First-principles data

crystal	symmetry	case	method	electronic DOS in a window of about ±0.2 eV centered on the Fermi energy [states/eV per atom]
Ga₃PAsSb	P3m1	(0001) in-plane biaxial strain of +1.5%, no out-of-plane cell relaxation	r²SCAN	0.016